IrAlO4 in I41md | rev-vdW-DF2 | average DOS within approximately ±0.4 eV of the Fermi level: 0.347 states/eV per atom
Si4CGe3 in Amm2 | DFT (PBEsol) | average DOS within approximately ±0.4 eV of the Fermi level: 0.122 states/eV per atom
SiGe4C in Cm | revTPSS | average DOS within approximately ±0.4 eV of the Fermi level: 0.071 states/eV per atom
Li2HfZnIn2 in I4mm | r²SCAN+SOC | average DOS within approximately ±0.4 eV of the Fermi level: 0.339 states/eV per atom | mixing enthalpy with respect to P4/mmm Li2HfZn3 and P4/mmm Li2HfIn3: -3.831 meV per atom
2H-Au | hybrid DFT (HSE06) | average DOS within approximately ±0.4 eV of the Fermi level: 0.242 states/eV per atom
Ba2Br5 in Ibam, (001) in-plane biaxial strain of -1.5% | rev-vdW-DF2 (remark: doubtful) | average DOS within approximately ±0.4 eV of the Fermi level: 0.281 states/eV per atom
WC in P2_1/m | r²SCAN-L | average DOS within approximately ±0.4 eV of the Fermi level: 0.429 states/eV per atom
LuPd in P2_1/m | DFT (r2SCAN) | average DOS within approximately ±0.4 eV of the Fermi level: 0.558 states/eV per atom
Ta2MoVS8 in Pmm2 | r²SCAN+D3(BJ) | average DOS within approximately ±0.4 eV of the Fermi level: 0.316 states/eV per atom | DOS spin polarization near EF: -9.79 % | highest spin moment of any atom: 1.306 μB
Ag4Cu4BiSb3 in P-43m | HISS | average DOS within approximately ±0.4 eV of the Fermi level: 0.318 states/eV per atom | highest Gamma-point phonon wavenumber of the calculated cell: 182.3 1/cm | mixing enthalpy with respect to F-43m AgCuSb and F-43m AgCuBi: 0.453 meV per atom
Nb4V2CuAu3 in Amm2 | DFT (PBEsol) (remark: doubtful: it relaxed to a cell whose proportions differ from the given one's by over 8%) | average DOS within approximately ±0.4 eV of the Fermi level: 0.710 states/eV per atom | Voigt–Reuss–Hill shear modulus: 52.59 GPa | Young's modulus E in the Hill approximation: 144.8 GPa | mixing enthalpy with respect to I4/mmm Nb2VAu2 and I4/mmm Nb2VCu2: 1.307 meV per atom | polycrystalline Poisson's ratio ν (Hill average): 0.377 | longitudinal wave velocity of the polycrystalline aggregate: 4.749 km s⁻¹
Sr2CoIrIn4 in Amm2 | v2-sregTM | average DOS within approximately ±0.4 eV of the Fermi level: 0.728 states/eV per atom
Nb3Mo2 in Fmmm | HSEsol | average DOS within approximately ±0.4 eV of the Fermi level: 0.679 states/eV per atom
PdPtAg10 in C2/m | DFT (r2SCAN) | average DOS within approximately ±0.4 eV of the Fermi level: 0.255 states/eV per atom | highest Gamma-point phonon wavenumber of the calculated cell: 178.2 1/cm | mixing enthalpy with respect to Cmmm PdAg5 and Cmmm PtAg5: -2.306 meV per atom
La4Pb3SiO4 in I4mm | DFT (PBEsol) (remark: doubtful) | average DOS within approximately ±0.4 eV of the Fermi level: 0.329 states/eV per atom
Pt5S3Se5Te2 in P3m1, (0001) plane strained biaxially by -3%, remaining dimensions unchanged | rVV10 | average DOS within approximately ±0.4 eV of the Fermi level: 0.319 states/eV per atom | mean in-plane normal stress in the tension-positive convention: -6.767 GPa
Ti6HfNb2In3 in Cmmm, (001) in-plane biaxial strain of +2.4% | DFT (LDA) | average DOS within approximately ±0.4 eV of the Fermi level: 1.271 states/eV per atom
Ta3C2S in P6_3/mmc, in the Ta3B2S lattice | MS1 | average DOS within approximately ±0.4 eV of the Fermi level: 0.532 states/eV per atom
LiHfSe2 in P-3m1 | DFT (PBEsol) | average DOS within approximately ±0.4 eV of the Fermi level: 0.351 states/eV per atom | highest Gamma-point phonon wavenumber of the calculated cell: 322.7 1/cm
Ta5NbRu2 in I4/mmm | DFT (r2SCAN) | average DOS within approximately ±0.4 eV of the Fermi level: 0.517 states/eV per atom | highest Gamma-point phonon wavenumber of the calculated cell: 240.8 1/cm | mixing enthalpy with respect to P4/mmm Ta3Ru and P4/mmm Nb3Ru: -8.311 meV per atom
GaB2N2As in P3m1, in the GaB2N2P lattice | DFT (LDA) | average DOS within approximately ±0.4 eV of the Fermi level: 0.135 states/eV per atom
WS2O in P6/mmm | DFT (PBEsol) | average DOS within approximately ±0.4 eV of the Fermi level: 0.373 states/eV per atom | Voigt–Reuss–Hill shear modulus: 64.20 GPa | Young's modulus E in the Hill approximation: 159.5 GPa | c11: 191.9 GPa | c12: 47.42 GPa | c13: 20.10 GPa
Nb2Au3 in Fmmm | TASK | average DOS within approximately ±0.4 eV of the Fermi level: 0.632 states/eV per atom
InScO2 in C2/m | DFT (PBEsol) | average DOS within approximately ±0.4 eV of the Fermi level: 0.314 states/eV per atom | highest Gamma-point phonon wavenumber of the calculated cell: 596.0 1/cm
RuRhAu2 in F222 | OFR2 | average DOS within approximately ±0.4 eV of the Fermi level: 1.319 states/eV per atom | mixing enthalpy with respect to I41/amd RhAu and I41/amd RuAu: 27.03 meV per atom
Sn8S3Se4Te in R3m, in the Ge8S3Se4Te lattice | DFT (r2SCAN) | average DOS within approximately ±0.4 eV of the Fermi level: 0.175 states/eV per atom
Nb2MoAl9 in Fmmm | BEEF-vdW | average DOS within approximately ±0.4 eV of the Fermi level: 0.343 states/eV per atom | highest Gamma-point phonon wavenumber of the calculated cell: 387.7 1/cm
Au2Ag2In3Sn5 in Fmm2 | DFT (r2SCAN) | average DOS within approximately ±0.4 eV of the Fermi level: 0.362 states/eV per atom | highest Gamma-point phonon wavenumber of the calculated cell: 147.2 1/cm | mixing enthalpy with respect to P4/mmm AuAgIn4 and P4/mmm AuAgSn4: -8.441 meV per atom
Ru5NiAl6 in P4/mmm | DFT (LDA) | average DOS within approximately ±0.4 eV of the Fermi level: 0.671 states/eV per atom
FeCo5Al3Si3 in Imm2 | DFT (r2SCAN) (remark: doubtful) | average DOS within approximately ±0.4 eV of the Fermi level: 0.269 states/eV per atom | DOS spin polarization near EF: 55.60 % | highest Gamma-point phonon wavenumber of the calculated cell: 411.4 1/cm | highest spin moment of any atom: 0.852 μB | mixing enthalpy with respect to Fm-3m Co2AlSi and Fm-3m Fe2AlSi: 0.357 meV per atom
Fe2Al in P-3m1 | GAM | average DOS within approximately ±0.4 eV of the Fermi level: 0.560 states/eV per atom | DOS spin polarization near EF: -39.17 % | highest spin moment of any atom: 2.601 μB
Ti3CoIr2Al6 in Cmmm, at 5 GPa | DFT (PBEsol) | average DOS within approximately ±0.4 eV of the Fermi level: 0.641 states/eV per atom